Computed values

Sr2CaP2 (Ibam), O on P's site, in the growth that favours it most / r2SCAN+rVV10 with HSE06 band edges / formation energy with Fermi level in mid gap 1.89 eV
orthorhombic yttrium magnesium aluminum selenide (YMgAlSe4) (Imma), Va(Se), 8i site at (0.24, 0.25, 1.0) / HSE (remark: further charges may be stable) / transition level above valence band (+2/+1) 1.31 eV / transition level below conduction band (+2/+1) 0.09 eV / transition level above valence band (+1/0) 1.37 eV / transition level below conduction band (+1/0) 0.02 eV
Sc0.75Dy0.25AlO3 (Pnma), statistically disordered mixed crystal / HSE (remark: 4f levels left out) / gaps to the conduction edge at other points (zone-boundary point k = (0, 0.5, 0.5)) 6.66 eV / gaps to the conduction edge at other points (near k = (0, 0, 0.27)) 6.66 eV / gaps to the conduction edge at other points (near k = (0, 0.43, 0)) 6.68 eV / gaps to the conduction edge at other points (near k = (0, 0, 0.13)) 6.74 eV / gaps to the conduction edge at other points (near k = (0.33, 0, 0)) 6.75 eV / gaps to the conduction edge at other points (zone-boundary point k = (0.5, 0, 0)) 6.77 eV
Y5Al (P4/mmm), (100) surface, ending in Y2Al over 3 Y and, on the other side, ending in 3 Y over Y2Al / r²SCAN / mean surface energy 1.16 J/m² / mean tensile surface stress averaged over directions 0.9 N/m
trigonal barium titanium vanadium oxide (BaTiV2O8) (P-3m1), Va(Ba) (q = 0), Ba-rich / r²SCAN / defect formation energy 10.49 eV
Sr6Cr2RuO12 (C2/m), (100) surface, ending in half a plane of O over SrO / r²SCAN / surface energy 1.22 J/m²
tetragonal BaSrCu2Se2F2 (P4mm), Li(Sr), at the defect's most favorable μ limit / r2SCAN with HSE06 band edges / formation energy with Fermi level in mid gap -0.06 eV
orthorhombic barium chromium fluoride (BaCrF5) (P2_12_12_1), (010) face, top layer a half-occupied layer of F, then BaCrF, F, a half-occupied layer of F and F, from the bulk band edges / HSE / ionization potential 8.26 eV
trigonal ordered Ga0.5Al0.5N (P3m1), Mg(Al), at the defect's most favorable μ limit / r2SCAN with HSE06 band edges (remark: further charges may be stable) / formation energy with Fermi level at valence band top (charge 0) 2.03 eV / formation energy with Fermi level at valence band top (charge -1) 2.68 eV
monoclinic neodymium(III) phosphate (P2_1/c), Va(O) (q = 0), lattice site 4e, (x, y, z) = (0.41, 0.21, 0.12), at the O-rich chemical potential / r²SCAN / defect formation energy 4.94 eV
Zr10Al6O (P-31m), (0001) surface, ending in half a plane of Zr2O over Zr3Al3 / r²SCAN / tensile surface stress averaged over directions 1.3 N/m
Sr2ZnBiN (P21/m), (100) surface, ending in N over 2 Sr, from the bulk band edges / HSE / ionization potential 2.15 eV